formula & symmetry & method & ω$_p$ [eV] & root mean square (RMS) electron velocity on the Fermi surface [×10⁵ m/s] & λ × ρ$_0$ [×10⁻¹⁶ Ω m²] & min. plasma freq. [eV] & max. plasma freq. [eV] & product of bulk resistivity and mean free path (ρ$_{0λ}$) along the optimal axis [×10⁻¹⁶ Ω m²] \\
\hline
Pd$_2$AgSi$_4$ (palladium silver silicide) & R$\bar{3}$m & r2SCAN & 5.48 & 7.51 & 13.9 & 3.63 & 6.20 & 11.0 \\